Compound	Symmetry	System	Functional	Remark	Result
alpha-gallium sesquioxide	-	substitutional Gd on the Ga site	DFT-HSE06	a charge may not be stable	emission FWHM at 300 K for electron capture in charge state +1 0.77 eV
2H-moly disulfide	P6_3/mmc, no. 194	substitutional Br on the S site	DFT-HSE06	this method missed its lab check on levels	emission bandwidth at 300 K for hole capture by a center of charge 0 0.25 eV
h-boron nitride	-	interstitial Ta	DD-RSH-CAM	a lower state may be missing; this method missed its lab check on levels	emission bandwidth at 300 K for hole capture by a center of charge 0 0.59 eV
alpha-aluminum(III) oxide	-	interstitial Mn	DD-RSH-CAM	a lower state may be missing; this method missed its lab check on levels	emission bandwidth at 300 K for hole capture by a center of charge +1 0.89 eV
cubic C (carbon)	Fd-3m, no. 227	interstitial H	DFT-HSE06	not checked against measurements	emission FWHM at 300 K for electron capture in charge state +1 0.89 eV
cubic MgO (magnesium monoxide)	Fm-3m, no. 225	substitutional S on the O site	DFT-HSE06	-	emission FWHM at 300 K for electron capture in charge state +1 0.65 eV
zinc-blende ZnTe	-	substitutional Sn on the Te site	DFT-HSE06	-	emission FWHM at 300 K for electron capture in charge state 0 0.31 eV
YAG (yttrium aluminium garnet)	Ia-3d, no. 230	substitutional Ta on the Al site, lattice site of multiplicity 16 and Wyckoff letter a, bonded to 6 O, bond lengths averaging 1.92 Å	DFT-HSE06	-	emission bandwidth at 300 K for hole capture by a center of charge +1 0.77 eV
3C-carborundum	-	interstitial N	DD-RSH-CAM	a lower state may be missing; this method missed its lab check on levels	emission bandwidth at 300 K for hole capture by a center of charge 0 0.55 eV
monoclinic indium aluminum nitride InAl7N8	Cm, no. 8	substitutional Y on the In site, ordered phase of the alloy	DD-RSH-CAM	-	emission FWHM at 300 K for electron capture in charge state +1 0.61 eV
monoclinic HfZrO4 (hafnium zirconate)	P2_1, no. 4	interstitial Cu, ordered phase of the alloy	DFT-HSE06	a lower state may be missing; the carriers may be the host's own; this method missed its lab check on levels	emission FWHM at 300 K for electron capture in charge state +2 0.74 eV
anatase (titanium(IV) oxide)	-	substitutional Cr on the Ti site	DD-RSH-CAM	a charge may not be stable; this method missed its lab check on levels	emission FWHM at 300 K for electron capture in charge state 0 0.79 eV
zinc-blende cadmium monosulfide	-	substitutional C on the S site	DD-RSH-CAM	-	emission bandwidth at 300 K for hole capture by a center of charge -1 0.41 eV
monoclinic gallium aluminum nitride GaAl7N8	Cm, no. 8	substitutional Co on the Ga site, ordered phase of the alloy	DD-RSH-CAM	this method missed its lab check on levels	emission FWHM at 300 K for electron capture in charge state 0 0.63 eV
Si2ON2	Cmc21	Be on Si's site	DD-RSH-CAM	-	emission FWHM at 300 K for electron capture in charge state -1 0.86 eV
wurtzite aluminium nitride	P6_3mc, no. 186	substitutional Co on the Al site	DFT-HSE06	this method missed its lab check on levels	emission FWHM at 300 K for electron capture in charge state 0 0.59 eV
ferroelectric lithium metaniobate	-	substitutional Mg on the Li site	DD-RSH-CAM	this method missed its lab check on levels	emission bandwidth at 300 K for hole capture by a center of charge 0 0.69 eV
Dy2O3	Ia-3	Mo on Dy's site, on the 8a site with 6 O neighbours at a mean 2.28 Å	DD-RSH-CAM	-	emission FWHM at 300 K for electron capture in charge state +2 0.74 eV
2H-tungsten(IV) sulfide	-	substitutional Re on the W site	DD-RSH-CAM	-	emission bandwidth at 300 K for hole capture by a center of charge 0 0.27 eV
tetragonal BaTiO3	P4mm	interstitial Ru	DFT-HSE06	the perfect host is probably unstable at 0 K; a lower state may be missing; this method missed its lab check on levels	emission bandwidth at 300 K for hole capture by a center of charge +2 0.66 eV
monoclinic scandium aluminum nitride ScAl7N8	Cm, no. 8	substitutional B on the N site, ordered alloy, Wyckoff position 2a, coordinated by 4 Al at an average distance of 1.94 Å	DD-RSH-CAM	-	emission bandwidth at 300 K for hole capture by a center of charge -1 0.58 eV
cubic indium monophosphide	F-43m, no. 216	substitutional O on the P site	DD-RSH-CAM	not converged with the cell's size; this method missed its lab check on levels	emission bandwidth at 300 K for hole capture by a center of charge 0 0.21 eV
zinc-blende GeSi	F-43m	interstitial As	DFT-HSE06	a lower state may be missing; this method missed its lab check on levels	emission FWHM at 300 K for electron capture in charge state +1 0.27 eV
CuAu-ordered AlGaAs2	-	substitutional Sn on the As site, ordered phase of the alloy	DD-RSH-CAM	a lower state may be missing; this method missed its lab check on levels	emission FWHM at 300 K for electron capture in charge state 0 0.28 eV
tetragonal lead(II) titanate	P4mm, no. 99	interstitial C	DD-RSH-CAM	a lower state may be missing; this method missed its lab check on levels	emission bandwidth at 300 K for hole capture by a center of charge +3 0.79 eV
B3 aluminium arsenide	-	substitutional I on the As site	DD-RSH-CAM	a charge may not be stable	emission bandwidth at 300 K for hole capture by a center of charge +1 0.41 eV
cubic indium aluminum arsenide In3AlAs4	P-43m, no. 215	substitutional Cr on the In site, ordered phase of the alloy	DFT-HSE06	this method missed its lab check on levels	emission bandwidth at 300 K for hole capture by a center of charge -1 0.24 eV
rutile SnO2	P42/mnm	Li on Sn's site	DFT-HSE06	-	emission bandwidth at 300 K for hole capture by a center of charge -2 0.53 eV
rhombohedral aluminium trifluoride	-	substitutional N on the F site	DD-RSH-CAM	-	emission FWHM at 300 K for electron capture in charge state +1 1.18 eV
2H-molybdenum(IV) selenide	P6_3/mmc, no. 194	substitutional Ru on the Mo site	DFT-HSE06	-	emission FWHM at 300 K for electron capture in charge state +1 0.24 eV